Calculated properties

hydroxylated α-cristobalite SiO₂(101) (single silanols, 4.9 OH/nm²), band of the Hf-O stretch of O bonded to C and Hf (2 modes per cell) at the reacting site after the step O-H* + Hf(OMe)4 → O-Hf(OMe)3* + MeOH, cell covering 1.6 square nanometres by r2SCAN+rVV10 (remark: the product may have lower forms; less sure, as it couples to atoms that were held) → relative contribution of the named vibration to the band 66 %